DFT results

## melt-quenched amorphous InGaZnO4 (quench rate 3 K/ps), Zn atom (bonded to 4 O; 2.89 Å from the defect) at interstitial H (charge +1; as a hydroxyl; nearest metals Ga at 2.5 Å, Ga at 2.6 Å, In at 2.6 Å, In at 2.7 Å and In at 2.7 Å)
DFT (r2SCAN) results
remark: such values missed their lab check; a learned potential made the glass; the sign means little, as η is near 1
⁶⁷Zn quadrupole coupling constant (C_Q): -27.6 MHz
ηQ: 0.93

## amorphous ternary oxide containing indium and zinc in a mole ratio of 1 to 3, Zn atom (bonded to 5 O; 3.44 Å from the defect) at an O vacancy holding one H (charge +1; as H on metal; the missing O was bonded to 1 In and 3 Zn; nearest metals In at 1.9 Å, Zn at 2.0 Å, Zn at 2.0 Å, Zn at 2.3 Å and Zn at 3.4 Å)
HSE06 on r²SCAN geometries results
remark: such values missed their lab check; a learned potential made the glass; includes a lasting rearrangement of the glass
⁶⁷Zn quadrupole coupling constant (C_Q): -14.8 MHz

## In-Ga-Zn oxide (amorphous, 4:2:3 metal atomic ratio), Zn atom (bonded to 4 O at 1.89 to 2.10 Å), pristine, quenched model 3
LAK on r²SCAN geometries results
remark: such values missed their lab check; a learned potential made the glass
⁶⁷Zn quadrupole coupling constant (C_Q): -25.7 MHz

## amorphous In-Ga-Zn oxide (In:Ga:Zn = 1:1:2), Zn atom (bonded to 4 O; 3.13 Å from the defect) at an O vacancy holding one H (charge +1; as H on metal; the missing O was bonded to 1 Ga and 2 Zn; nearest metals Zn at 1.7 Å, Zn at 1.8 Å, Ga at 2.6 Å, Zn at 3.1 Å and Ga at 3.2 Å)
DFT (r2SCAN) results
remark: such values missed their lab check; a learned potential made the glass
⁶⁷Zn quadrupole coupling constant (C_Q): -27.3 MHz
ηQ: 0.25

## In-Ga-Zn oxide (amorphous, 3:1:2 metal atomic ratio), Zn atom (bonded to 4 O; 3.57 Å from the defect) at an O vacancy holding one H (charge +1; as H on metal; the missing O was bonded to 3 In and 1 Ga; nearest metals In at 2.0 Å, In at 2.2 Å, In at 2.3 Å, Ga at 2.8 Å and Zn at 3.2 Å)
HSE06 on r²SCAN geometries results
remark: such values missed their lab check; a learned potential made the glass
⁶⁷Zn quadrupole coupling constant (C_Q): -13.2 MHz

## In-Ga-Zn oxide (amorphous, 1:1:4 metal atomic ratio), Zn atom (bonded to 4 O; 3.59 Å from the defect) at an O vacancy holding one H (charge +1; as H on metal; the missing O was bonded to 4 Zn; nearest metals Zn at 2.1 Å, Zn at 2.3 Å, Zn at 2.4 Å, Zn at 2.6 Å and Zn at 3.3 Å)
HSE06 on r²SCAN geometries results
remark: such values missed their lab check; a learned potential made the glass; includes a lasting rearrangement of the glass
⁶⁷Zn quadrupole coupling constant (C_Q): -23.3 MHz

## amorphous ternary oxide containing indium and zinc in a mole ratio of 5 to 1, Zn atom (bonded to 4 O at 1.93 to 2.10 Å), pristine, quenched model 2
DFT (r2SCAN) results
remark: such values missed their lab check; a learned potential made the glass; the sign means little, as η is near 1
⁶⁷Zn quadrupole coupling constant (C_Q): 10.1 MHz
ηQ: 0.96

## In-Ga-Zn oxide (amorphous, 2:2:1 metal atomic ratio), Zn atom (bonded to 4 O at 1.86 to 2.19 Å), pristine, quenched model 1
DFT (r2SCAN) results
remark: such values missed their lab check; a learned potential made the glass
⁶⁷Zn quadrupole coupling constant (C_Q): 37.9 MHz
ηQ: 0.50

## amorphous ternary oxide containing indium and zinc in a mole ratio of 1 to 1, Zn atom (bonded to 4 O; 3.00 Å from the defect) at an O vacancy (charge 0; the missing O was bonded to 3 In; nearest metals In at 1.8 Å, In at 1.9 Å, In at 2.7 Å, Zn at 3.0 Å and Zn at 3.3 Å)
DFT (r2SCAN) results
remark: such values missed their lab check; a learned potential made the glass
⁶⁷Zn quadrupole coupling constant (C_Q): 23.9 MHz
ηQ: 0.42

## amorphous ternary oxide containing gallium and zinc in a mole ratio of 1 to 5, Zn atom (bonded to 4 O at 1.91 to 2.07 Å), pristine, quenched model 2
HSE06 on r²SCAN geometries results
remark: such values missed their lab check; a learned potential made the glass
⁶⁷Zn quadrupole coupling constant (C_Q): -22.1 MHz

## amorphous ternary oxide containing indium and zinc in a mole ratio of 1 to 5, Zn atom (bonded to 5 O at 2.00 to 2.19 Å), pristine, quenched model 2
r²SCAN with semicore states results
remark: such values missed their lab check; a learned potential made the glass
⁶⁷Zn quadrupole coupling constant (C_Q): -9.7 MHz

## amorphous In-Ga-Zn oxide (In:Ga:Zn = 2:3:1), Zn atom (bonded to 4 O; 3.48 Å from the defect) at an O vacancy (charge +2; the missing O was bonded to 1 In, 1 Ga and 1 Zn; nearest metals In at 2.8 Å, Zn at 2.9 Å, Ga at 3.1 Å, In at 3.3 Å and Ga at 3.5 Å)
DFT (r2SCAN) results
remark: such values missed their lab check; a learned potential made the glass; includes a lasting rearrangement of the glass
⁶⁷Zn quadrupole coupling constant (C_Q): 20.5 MHz
ηQ: 0.43